With RPBE, we obtain for CoSi2 [Fm-3m, No. 225] (fluorite-type structure, under a constant hydrostatic tension of 2 GPa, in shear on (001) along [110], other stresses relaxed, stress and strain counted from the hydrostatic state) a true shear stress τ at γ = 1.4% of 1.18 GPa, a true shear stress τ at γ = 3.5% of 2.93 GPa, a true shear stress τ at γ = 7% of 5.54 GPa and a true shear stress τ at γ = 10.5% of 7.18 GPa.
With G0W0@ωB97X-D3(BJ)//ωB97X-D3(BJ), we obtain for gaseous TaCl3(NEtMe) (name: trichloro(ethylmethylamido)tantalum) (remark: not checked against measurements) a binding energy of occupied level 7, counted from the highest, with levels of like energy grouped of 12.6 eV, a binding energy of occupied level 8, counted from the highest, with levels of like energy grouped of 12.7 eV, a binding energy of occupied level 9, counted from the highest, with levels of like energy grouped of 13.0 eV, a binding energy of occupied level 10, counted from the highest, with levels of like energy grouped of 13.3 eV, a binding energy of occupied level 11, counted from the highest, with levels of like energy grouped of 13.5 eV and a binding energy of occupied level 12, counted from the highest, with levels of like energy grouped of 13.6 eV.
Calculations on substitutional O on the C site near the SiO2/4H-SiC(11-20) interface (2.5 Å into the 4H-SiC from interface 1) with TASK (remark: one site in one model; the same calculation in HSE06 missed its lab check) yield a thermodynamic charge-state transition energy (+1/0) measured from the valence band top of 4H-SiC of 0.98 eV.
Calculations on a Ga atom (bonded to 4 O; 2.25 Å from the defect) at interstitial H (charge -1; as a hydroxyl; nearest metals Ga at 2.3 Å, In at 2.6 Å, In at 2.8 Å, In at 2.8 Å and Ga at 3.0 Å) in amorphous In-Ga-Zn oxide (In:Ga:Zn = 3:1:2) with r2SCAN meta-GGA (remark: not checked against measurements; a learned potential made the glass; it may ionize in a larger cell; metals trap two of the electrons, and in HSE06 such forms are almost never as stable as charge +1; without the cell's charged background, about 0.2 eV higher per unit of positive charge; with the core hole its sign may differ) yield a Ga 1s BE shift (initial state only) vs. mean Ga BE of the defect-free film of -0.02 eV and a Ga 1s BE shift (initial state only, same atom, defective minus pristine) of -0.03 eV.